Task: estimate the r2SCAN ΔSCF on r2SCAN+rVV10 geometries result for a surface Hf atom (bonded to 4 O and 2 H, and to Si of the adsorbate; 0.8 Å below the adsorbate-free surface's top heavy atom) beside intact adsorbed SiH4 on clean m-HfO$_{2}$(001) (adsorbate coverage of 0.95 per nm²) (remark: its lab check passed, but had no case like this; the surface is metastable, as it has a lower form; its calibration, in a metal, may not carry over; at best metastable, as a reacted form is lower; a bond of the surface opens; less sure for a transition metal in a compound).
Answer: Hf 4f7/2 binding energy (referenced to the vacuum level of the adsorbate-free surface, calibrated to one measured line) 22.03 eV